Computed values

crystal & space group & case & functional & remark & result \\
\hline
HfZrN$_{2}$ & Pmmn & - & HSE06 hybrid DFT & - & theoretical band gap 0.00 eV \\
CaCuBN & P4/nmm & neutral boron-site vacancy (V$_\text{B}$), 32-atom supercell & HISS & - & density of states within about 0.4 eV of the Fermi level 0.202 states/eV per atom \\
Sr$_{2}$As & I4/mmm & (100) face, 11.9-Å-thick slab & DFT (PBEsol) & - & work function 2.50 eV \\
HgZn$_{3}$S$_{3}$Te & Cm & - & r2SCAN+D3(BJ) & - & theoretical widest gap near the Fermi level 0.469 eV; theoretical gap between filled and empty levels 0.469 eV \\
CsCaP & P4/nmm & neutral phosphorus-site vacancy (V$_\text{P}$), 48-atom supercell & DD-r2SCANH & doubtful & net spin moment of the cell 1 μB \\
MgCd2SeTe2 & C2 & neutral Cd interstitial, 24-atom cell, from the pure elements & MS0 & doubtful: it includes the strain energy of another functional's geometry & defect formation energy 2.05 eV \\
HgZn$_{3}$S$_{4}$ & P3m1 & (11-20) face, 9.6-Å-thick slab & DFT-LDA & doubtful: it includes the strain energy of another functional's geometry & surface energy 0.47 J/m² \\
In4AlN5 & I-4m2 & - & HSE12 & - & mean electron mass 0.13 electron masses \\
Sn$_{3}$GeSi$_{6}$ & Cm & phosphorus substitutional on silicon (P$_\text{Si}$) (site 3 of 6), substituted fraction x = 1/18 & r2SCAN+D3(BJ) & doubtful & net spin moment of the cell 0.375 μB; largest spin moment on one atom 0.032 μB \\
ScZrS & P4/nmm & (100) face, 5.4-Å-thick slab & SG4 & - & density of states within about 0.2 eV of the Fermi level 0.873 states/eV per atom \\
Ba$_{2}$PdZn$_{3}$Ga$_{4}$ & P-4m2 & neutral antisite gallium on the zinc sublattice (Ga$_\text{Zn}$) (4-fold site), 30-atom supercell, referenced to the pure elements & r2SCAN meta-GGA & - & defect formation energy -0.36 eV \\
InSbTe$_{3}$ & Pnma & - & r2SCAN+D3(BJ) & - & theoretical band gap 0.60 eV \\
TiMoSiGe & Pmm2 & Bi substituting for Ge, 1 in 8 & r2SCAN+SOC & doubtful: it includes the strain energy of another functional's geometry & substitution energy 1.74 eV \\
Y$_{5}$Ni$_{2}$Te & Fmmm & - & r2SCAN meta-GGA & - & lattice constant a 10.90 Å; lattice constant b 10.90 Å; lattice constant c 13.22 Å \\
Hf$_{5}$Co$_{4}$Zn & P4/mmm & - & DFT (PBEsol) & - & bulk modulus 154 GPa \\
SrTiIr & P4/nmm & molybdenum substitutional on titanium (Mo$_\text{Ti}$), substituted fraction x = 1/8 & OFR2 & - & density of states within about 0.4 eV of the Fermi level 0.906 states/eV per atom \\
TaNiGe & Pnma & (100) face, 9.3-Å-thick slab & HSE06 hybrid DFT & - & work function 4.81 eV \\
Zr2CoSi & Pmc21 & (010) surface, 5.3 Å film & r2SCAN+rVV10 & - & work function 4.38 eV \\
Pd$_{2}$Cu$_{7}$ & P-31m & - & SevenNet-0 (machine-learned potential) & - & volume 12.8 Å³ per atom \\
In$_{2}$AlAs$_{3}$ & Pm & iron substitutional on aluminum (Fe$_\text{Al}$) (site 1 of 2), substituted fraction x = 1/4 & DFT-LDA & doubtful: the moment doesn't fit the electron count, so bands are partly filled on this k-mesh & net spin moment of the cell 3.91 μB; largest spin moment on one atom 3.039 μB \\
L12 MnPt$_{3}$ & Pm-3m & nickel substitutional on manganese (Ni$_\text{Mn}$), substituted fraction x = 1/8 & DFT (PBEsol) & - & density of states within about 0.4 eV of the Fermi level 1.006 states/eV per atom; largest spin moment on one atom 3.775 μB \\
Heusler FeCo2Ge & Fm-3m & Pd substituting for Co, 1 in 16 & optB86b-vdW & - & density of states within about 0.4 eV of the Fermi level 1.141 states/eV per atom; spin polarisation near the Fermi level -65.54 %; net spin moment of the cell 42.45 μB; largest spin moment on one atom 2.796 μB \\
Sc5Se4 & I4/m & neutral Se vacancy, 27-atom cell, Sc-rich & TM & doubtful: it includes the strain energy of another functional's geometry & defect formation energy 1.55 eV \\
MgZnCd$_{3}$STe$_{4}$ & Cc & - & DFT (PBEsol) & doubtful: it relaxed to a cell whose proportions differ from the given one's by over 8% & mean electron mass 0.09 electron masses \\